First-principles data

[r2SCAN] V5Cu (Cmmm): principal component of the electric field gradient at the copper site = 2.10 ×10²¹ V/m², EFG asymmetry parameter η at the Cu site = 0.66, size of the Cu NMR quadrupolar coupling CQ = 11.2 MHz, highest NQR transition frequency for Cu = 5.98 MHz
[r2SCAN] cubic perovskite europium titanate: principal component of the electric field gradient at the europium site = 0.00 ×10²¹ V/m², principal component of the electric field gradient at the titanium site = 0.00 ×10²¹ V/m², principal component of the electric field gradient at the oxygen site = 0.35 ×10²¹ V/m², EFG asymmetry parameter η at the O site = 0.00, size of the O NMR quadrupolar coupling CQ = 0.215 MHz, highest NQR transition frequency for O = 0.065 MHz
[r2SCAN] Zr8Sb (I4/mmm): principal component of the electric field gradient at the antimony site = -3.48 ×10²¹ V/m², EFG asymmetry parameter η at the Sb site = 0.00, size of the Sb NMR quadrupolar coupling CQ = 45.6 MHz, highest NQR transition frequency for Sb = 13.7 MHz
[r2SCAN+U] NiWO4 (nickel tungstate) (P2_1/c): principal component of the electric field gradient at the nickel site = -2.92 ×10²¹ V/m², EFG asymmetry parameter η at the Ni site = 0.74, size of the Ni NMR quadrupolar coupling CQ = 11.5 MHz, highest NQR transition frequency for Ni = 6.23 MHz, principal component of the electric field gradient at the tungsten site = -48.5 ×10²¹ V/m², EFG asymmetry parameter η at the W site = 0.27
[r2SCAN] Zr6C4As (Cmcm): principal component of the electric field gradient at the arsenic site = -7.75 ×10²¹ V/m², EFG asymmetry parameter η at the As site = 0.53, size of the As NMR quadrupolar coupling CQ = 58.3 MHz, highest NQR transition frequency for As = 30.5 MHz
[r2SCAN+rVV10] RbAcZnTe3 (P21/m): principal component of the electric field gradient at the rubidium site = 2.02 ×10²¹ V/m², EFG asymmetry parameter η at the Rb site = 0.42, size of the Rb NMR quadrupolar coupling CQ = 6.54 MHz, highest NQR transition frequency for Rb = 3.36 MHz, principal component of the electric field gradient at the zinc site = -2.52 ×10²¹ V/m², EFG asymmetry parameter η at the Zn site = 0.05
[r2SCAN] Zr2CuAl4 (Cmcm): principal component of the electric field gradient at the copper site = 4.45 ×10²¹ V/m², EFG asymmetry parameter η at the Cu site = 0.62, size of the Cu NMR quadrupolar coupling CQ = 23.7 MHz, highest NQR transition frequency for Cu = 12.6 MHz
[r2SCAN] Rb3Li2AuF9 (P-3m1): principal component of the electric field gradient at the lithium site = 0.21 ×10²¹ V/m², EFG asymmetry parameter η at the Li site = 0.04, size of the Li NMR quadrupolar coupling CQ = 0.208 MHz, highest NQR transition frequency for Li = 0.104 MHz
[r2SCAN] YPtAl3 (P2_1/m): principal component of the electric field gradient at the yttrium site = 7.04 ×10²¹ V/m², EFG asymmetry parameter η at the Y site = 0.02
[r2SCAN] Ca3Cu2Zn4 (C2/m): principal component of the electric field gradient at the copper site = 2.21 ×10²¹ V/m², EFG asymmetry parameter η at the Cu site = 0.23, size of the Cu NMR quadrupolar coupling CQ = 11.7 MHz, highest NQR transition frequency for Cu = 5.93 MHz
[r2SCAN] Ca2SiO4 (dicalcium silicate) (P2_1/m): principal component of the electric field gradient at the silicon site = 1.27 ×10²¹ V/m², EFG asymmetry parameter η at the Si site = 0.26
[r2SCAN] BaMgAu2Al (I-4m2): principal component of the electric field gradient at the barium site = 2.84 ×10²¹ V/m², EFG asymmetry parameter η at the Ba site = 0.00, size of the Ba NMR quadrupolar coupling CQ = 16.2 MHz, highest NQR transition frequency for Ba = 8.10 MHz, principal component of the electric field gradient at the magnesium site = 0.77 ×10²¹ V/m², EFG asymmetry parameter η at the Mg site = 0.00
[r2SCAN+U] BaAg2PuCl8 (P-1): principal component of the electric field gradient at the silver site = -9.28 ×10²¹ V/m², EFG asymmetry parameter η at the Ag site = 0.76, principal component of the electric field gradient at the barium site = 9.82 ×10²¹ V/m², EFG asymmetry parameter η at the Ba site = 0.73, size of the Ba NMR quadrupolar coupling CQ = 56.0 MHz, highest NQR transition frequency for Ba = 30.4 MHz
[r2SCAN+rVV10] ReIn2H5 (I4mm): principal component of the electric field gradient at the rhenium site = -13.3 ×10²¹ V/m², EFG asymmetry parameter η at the Re site = 0.00, size of the Re NMR quadrupolar coupling CQ = 623 MHz, highest NQR transition frequency for Re = 187 MHz, principal component of the electric field gradient at the indium site = -55.2 ×10²¹ V/m², EFG asymmetry parameter η at the In site = 0.06
[r2SCAN] HfZn2Al5 (C2/m): principal component of the electric field gradient at the hafnium site = -12.1 ×10²¹ V/m², EFG asymmetry parameter η at the Hf site = 0.57, size of the Hf NMR quadrupolar coupling CQ = 983 MHz, highest NQR transition frequency for Hf = 204 MHz, principal component of the electric field gradient at the zinc site = -4.60 ×10²¹ V/m², EFG asymmetry parameter η at the Zn site = 0.74
[r2SCAN] alpha-lithium iodate: principal component of the electric field gradient at the lithium site = 0.053 ×10²¹ V/m², EFG asymmetry parameter η at the Li site = 0.00, size of the Li NMR quadrupolar coupling CQ = 0.051 MHz, highest NQR transition frequency for Li = 0.026 MHz, principal component of the electric field gradient at the iodine site = -54.7 ×10²¹ V/m², EFG asymmetry parameter η at the I site = 0.00
[r2SCAN] Zn2In2F7 (C2/m): principal component of the electric field gradient at the zinc site = 2.13 ×10²¹ V/m², EFG asymmetry parameter η at the Zn site = 0.03, size of the Zn NMR quadrupolar coupling CQ = 6.29 MHz, highest NQR transition frequency for Zn = 1.89 MHz, principal component of the electric field gradient at the indium site = -15.0 ×10²¹ V/m², EFG asymmetry parameter η at the In site = 0.30
[r2SCAN] TlRu(SO4)2 (C2/m): principal component of the electric field gradient at the thallium site = -6.86 ×10²¹ V/m², EFG asymmetry parameter η at the Tl site = 0.55, principal component of the electric field gradient at the ruthenium site = -16.4 ×10²¹ V/m², EFG asymmetry parameter η at the Ru site = 0.64, size of the Ru NMR quadrupolar coupling CQ = 183 MHz, highest NQR transition frequency for Ru = 51.3 MHz
[r2SCAN+rVV10] KNa2Sn2I7 (Imm2): principal component of the electric field gradient at the potassium site = 0.41 ×10²¹ V/m², EFG asymmetry parameter η at the K site = 0.07, size of the K NMR quadrupolar coupling CQ = 0.596 MHz, highest NQR transition frequency for K = 0.298 MHz, principal component of the electric field gradient at the sodium site = -0.079 ×10²¹ V/m², EFG asymmetry parameter η at the Na site = 0.12
[r2SCAN] PdCuGa5 (C2/c): principal component of the electric field gradient at the palladium site = -2.49 ×10²¹ V/m², EFG asymmetry parameter η at the Pd site = 0.29, size of the Pd NMR quadrupolar coupling CQ = 39.8 MHz, highest NQR transition frequency for Pd = 11.7 MHz, principal component of the electric field gradient at the copper site = 1.88 ×10²¹ V/m², EFG asymmetry parameter η at the Cu site = 0.40
[r2SCAN] TiCoIn (P-62m): principal component of the electric field gradient at the titanium site = -0.71 ×10²¹ V/m², EFG asymmetry parameter η at the Ti site = 0.98, size of the Ti NMR quadrupolar coupling CQ = 4.27 MHz, highest NQR transition frequency for Ti = 0.819 MHz, principal component of the electric field gradient at the indium site = 9.41 ×10²¹ V/m², EFG asymmetry parameter η at the In site = 0.42
[r2SCAN] Zr7Zn (Fm-3m): principal component of the electric field gradient at the zinc site = 0.00 ×10²¹ V/m²
[r2SCAN] Li2Tl(CO3)(PO4) (P2_1/m): principal component of the electric field gradient at the carbon site = 3.27 ×10²¹ V/m², EFG asymmetry parameter η at the C site = 0.37, principal component of the electric field gradient at the phosphorus site = 0.63 ×10²¹ V/m², EFG asymmetry parameter η at the P site = 0.65
[r2SCAN] AlTi3N4 (Pm-3m): principal component of the electric field gradient at the aluminum site = 0.00 ×10²¹ V/m², principal component of the electric field gradient at the titanium site = -1.01 ×10²¹ V/m², EFG asymmetry parameter η at the Ti site = 0.00, size of the Ti NMR quadrupolar coupling CQ = 6.02 MHz, highest NQR transition frequency for Ti = 1.29 MHz